First-principles data

r2SCAN ΔSCF on r2SCAN+rVV10 geometries run on clean m-HfO2(001), surface Hf atom (bonded to 6 O, and to Cl of the adsorbate; 1.0 Å below the adsorbate-free surface's top heavy atom) beside reacted Si2Cl6 (split into Cl4Si2 (on O) and 2 × Cl (on Hf)), adsorption density 0.95 nm⁻² (remark: its lab check passed, but had no case like this; the surface is metastable, as it has a lower form; its calibration, in a metal, may not carry over; other products may be lower; less sure for a transition metal in a compound) finished: BE(Hf 4f7/2) relative to E_vac of the surface prior to adsorption (single-line experimental calibration) = 22.26 eV